First-principles data

Eu3SnZnTe5 (R3m), -1.5% biaxial strain in the (0001) plane / MACE-MPA-0 (machine-learned potential) / strain-induced change in total energy 2.625 meV per atom / direction-averaged in-plane stress σ_ip (positive for tension) -0.865 GPa
Li6UO6 (No. 166), +3% (0001) biaxial strain, out-of-plane dimension fixed / GGA-PBEsol / strain-induced change in total energy 12.30 meV per atom / direction-averaged in-plane stress σ_ip (positive for tension) 5.434 GPa
ordered In0.5Al0.5Te (No. 8), -1.5% uniaxial deformation along [100] / GGA-PBEsol / strain-induced change in total energy 1.104 meV per atom / σ (uniaxial, tension positive) -0.746 GPa
HgZnSSe (R3m), -3% biaxial strain in the (0001) plane / GGA-PBEsol / strain-induced change in total energy 13.11 meV per atom / direction-averaged in-plane stress σ_ip (positive for tension) -2.930 GPa
alpha-Ga2O3, +2.4% (10-10) biaxial strain, out-of-plane dimension fixed / r²SCAN / strain-induced change in total energy 16.96 meV per atom / direction-averaged in-plane stress σ_ip (positive for tension) 11.31 GPa
wurtzite-stannite Ag2HgSnSe4, +3% [010] uniaxial strain, lateral dimensions fixed / SOGGA / strain-induced change in total energy 4.965 meV per atom / σ (uniaxial, tension positive) 1.994 GPa
BiSb3S2Se2Te2 (No. 6), -3.6% [100] uniaxial strain, lateral dimensions fixed / PET-MAD-S 1.6+D3(BJ) (machine-learned potential) / strain-induced change in total energy 8.210 meV per atom / σ (uniaxial, tension positive) -2.588 GPa
3R-CuCNS, -2% (10-10) biaxial strain / WC / strain-induced change in total energy 5.704 meV per atom / direction-averaged in-plane stress σ_ip (positive for tension) -2.677 GPa
YCrFeCoC (No. 47), -1.5% (001) biaxial strain / PET-OMat-S (machine-learned potential) / strain-induced change in total energy 5.096 meV per atom / direction-averaged in-plane stress σ_ip (positive for tension) -4.502 GPa
chalcopyrite AgGaS2 (I-42d), +3% uniaxial strain along [100], other dimensions held / GGA-PBEsol / strain-induced change in total energy 5.029 meV per atom / σ (uniaxial, tension positive) 2.702 GPa
Cd4SeTeS2 (No. 38), +1.6% (100) biaxial strain, out-of-plane dimension fixed / GGA-PBEsol / strain-induced change in total energy 4.654 meV per atom / direction-averaged in-plane stress σ_ip (positive for tension) 1.804 GPa
cinnabar-type CdTe, shear strain of +3% between the [11-20] and [1-100] directions / r²SCAN / strain-induced change in total energy 1.618 meV per atom / shearing stress 0.546 GPa
Zr2Ti5C3N4 (No. 160), +1.2% (0001) biaxial strain / PET-OMat-S (machine-learned potential) / strain-induced change in total energy 4.636 meV per atom / direction-averaged in-plane stress σ_ip (positive for tension) 5.749 GPa
Cs2CoSeSF (No. 8), +1% uniaxial deformation along [11-20] / r²SCAN+rVV10 / strain-induced change in total energy 0.517 meV per atom / σ (uniaxial, tension positive) 0.729 GPa
V3Cr5 (P4/mmm), +2% biaxial strain in the (110) plane / SevenNet-0 (machine-learned potential) / strain-induced change in total energy 1.156 meV per atom / direction-averaged in-plane stress σ_ip (positive for tension) 0.642 GPa
scheelite-type LuVO4, -2.4% (110) biaxial strain / GGA-PBEsol / strain-induced change in total energy 8.825 meV per atom / direction-averaged in-plane stress σ_ip (positive for tension) -4.825 GPa
NiCo3Si8 (No. 65), -2.4% (001) biaxial strain, out-of-plane dimension fixed / GFN1-xTB (tight binding) / strain-induced change in total energy 17.33 meV per atom / direction-averaged in-plane stress σ_ip (positive for tension) -9.184 GPa
Mn4Pt2CuAg (No. 21), +2% (001) biaxial strain / PET-OMat-S (machine-learned potential) / strain-induced change in total energy 8.090 meV per atom / direction-averaged in-plane stress σ_ip (positive for tension) 4.179 GPa
CoNiInSb (No. 51), -1.5% (100) biaxial strain / MACE-MPA-0 (machine-learned potential) / strain-induced change in total energy 3.569 meV per atom / direction-averaged in-plane stress σ_ip (positive for tension) -2.168 GPa
Cr2FeGaN (No. 123), +2.4% (001) biaxial strain, out-of-plane dimension fixed / LDA / strain-induced change in total energy 23.69 meV per atom / direction-averaged in-plane stress σ_ip (positive for tension) 14.34 GPa
Sc4As2Se3 (No. 12), +3% uniaxial deformation along [010] / r²SCAN / strain-induced change in total energy 6.512 meV per atom / σ (uniaxial, tension positive) 3.023 GPa
Ru2FeAl (No. 225), -0.8% (110) biaxial strain / MACE-MPA-0 (machine-learned potential) (remark: not the ground state) / strain-induced change in total energy 2.368 meV per atom / direction-averaged in-plane stress σ_ip (positive for tension) -3.582 GPa
Pb3Cd2Se5 (R-3m), -1% uniaxial strain along [11-20] / SevenNet-0 (machine-learned potential) / strain-induced change in total energy 0.370 meV per atom / σ (uniaxial, tension positive) -0.439 GPa
C6H2B2Cl2Se4 (P-1), -3% biaxial strain in the (001) plane / rVV10 / strain-induced change in total energy 1.311 meV per atom / direction-averaged in-plane stress σ_ip (positive for tension) -0.392 GPa